| formula | case | theory | remark | result |
|---|---|---|---|---|
| surface reaction Si₂H₆(a) → SiH₃SiH₂(a) + H(a) on the Si termination of HfSi(210) (unit cell axes b < c < a) | - | rev-vdW-DF2 | this method missed its lab check; an adsorbate has partly split | activation energy (Ea) relative to the adsorbed reactant state 0.46 eV |
| Al(CH₃)₃ adsorbed on the Mo(321) surface with 1.8 preadsorbed acetylacetonate ligands per nm² | 1.67 nm² cell, acac: acetylacetonate | RPBE//rev-vdW-DF2 | the same calculation in rev-vdW-DF2 missed its lab check on clean surfaces; an adsorbed state may be short-lived; it may split as it lands; the layer has a lower arrangement that the search missed; the clean surface's cell may differ in width | adsorption energy relative to that on the clean surface (positive = destabilized) 0.62 eV |
| α-cristobalite SiO2(101) with 4.9 single silanols per nm² | band of the bend of OH bonded to Si (2 modes per cell) at the reacting site before the step O-HfI3* + NH3 → O-HfI2(NH2)* + HI (earlier: HfI4 binds at O-H and loses I as HI), 1.6 nm² cell | r²SCAN+rVV10 | such values missed their lab check in r2SCAN+rVV10 | intensity-weighted band centre (harmonic) 877 cm^-1 |
| a-HfO₂ with an areal OH density of 6.7 nm⁻² | recoil ejection of Hf from the surface, kick along the outward normal to the Hf atom, which has 7 Hf-O bonds to the surface and lies 4.27 Å below the highest atom, 1.19 nm² cell at 0 K, one trajectory after a recoil of 27.55 eV, the departing fragment being the kicked atoms with any ligands that hung on them, less any that have broken away | r²SCAN molecular dynamics | a learned potential made the glass | rise of the departing fragment at 79.3 fs 3.53 angstrom; rise of the departing fragment at 97.3 fs 4.03 angstrom; rise of the departing fragment at 119.8 fs 4.51 angstrom; rise of the departing fragment at 145.3 fs 5.00 angstrom; rise of the departing fragment at 172.3 fs 5.52 angstrom; rise of the departing fragment at 196.3 fs 6.01 angstrom |
| interstitial Mn atom in fluorinated silicate glass (SiOF) containing 7% F | charge state +1, averaged over cells | PBEsol on r²SCAN geometries | not checked against measurements; the glass is a bond-switching model; an electronic state is unsure | migration energy barrier to a distance of 10 Å, referenced to the lowest site 0.57 eV |
| reaction Ni(tmeda)Cl2* → Ni(CH3N(CH2)CH2CH2N(CH3)CH3)Cl2* + H* on Al/Ni-terminated NiAl(110) precovered with 11.0 H per nm² | 1.64 nm² cell, tmeda: tetramethylethylenediamine | optB88-vdW//rev-vdW-DF2 | the same calculation in rev-vdW-DF2 missed its lab check on clean surfaces' barriers | activation energy (Ea) relative to the adsorbed reactant state 1.73 eV; TS energy shift, covered minus clean surface, gas-referenced -0.01 eV |
| clean Co(0001) | surface Co atom (bonded to 9 Co, and to Cl of the adsorbate; 0.1 Å above the adsorbate-free surface's top heavy atom; one of 4 alike) beside intact adsorbed WCl5, areal coverage of 1.19 per square nanometer | r²SCAN ΔSCF on r²SCAN+rVV10 geometries | its lab check passed, but had no case like this; about the mean of a spin-split line | Co 2p3/2 BE shift from the substrate signal -0.20 eV; initial-state component of the Co 2p3/2 binding energy shift with respect to the substrate line -0.18 eV; final-state contribution to the Co 2p3/2 core-level shift relative to the substrate peak -0.02 eV |
| interstitial oxygen near the interface between HfSiO₄ and Si(001) | 7.8 Å into the Si from interface 2, the lower (001) face of Si against HfSiO4, bonded to 2 Si at charge 0 | DFT-r2SCAN | one site in one model; shallow levels aren't counted | stable charge q for EV ≤ EF ≤ EC of Si 0.00 e |
| tetragonal SnO | N–F defect pair (NO–FO), charge 0, atom: N with 4 Sn at 2.16 to 2.20 Å, 1 F at 2.75 Å and 3 O at 2.78 Å, part of the defect | PBEsol ΔSCF on r²SCAN geometries | such values missed their lab check | N 1s core-level binding energy shift relative to substitutional N on the O site in charge state -1 0.28 eV |
| a-InGaO (In:Ga = 1:5) | H atom (neighbours Ga at 1.77 Å (which has 3 O), In at 1.86 Å (5 O); nearest O at 2.51 and 2.54 Å) at an O vacancy holding one H (charge -1; as H on metal; the missing O was bonded to 1 In and 2 Ga; nearest metals Ga at 1.3 Å, Ga at 2.0 Å, In at 2.2 Å, Ga at 3.5 Å and Ga at 3.6 Å) | DFT-r2SCAN | such values missed their lab check, which had only other elements; a learned potential made the glass; metals trap two of the electrons, and in HSE06 such forms are almost never as stable as charge +1 | ²H QCC (C_Q) 0.054 MHz; quadrupolar asymmetry parameter ηQ 0.40 |
| Re6/Cu(111) | unreacted with the surface | DFT-PBEsol | the same calculation in r2SCAN+rVV10 missed its lab check; a larger cell may hold a lower, longer shape | heaped or upright form energy, taken relative to the flat-lying form 0.00 eV |
| H-terminated Ge(001)-(2×1) except at the reaction site | reaction SiH2CH3* + H* → SiH2* + CH4(g) (elimination from an adsorbed fragment; the group's CH3 leaves with the other site's H) at the two atoms of one dimer (Ge-SiH2CH3 and Ge-H), 2.56 nm² surface cell | rev-vdW-DF2//r²SCAN+rVV10 | not checked against measurements; the path's product lies well above the lowest | reaction energy ΔEr to the isolated products 1.30 eV; energy of reaction to the adsorbed products (desorption not included) 1.20 eV; desorption energy of the gaseous product 0.10 eV |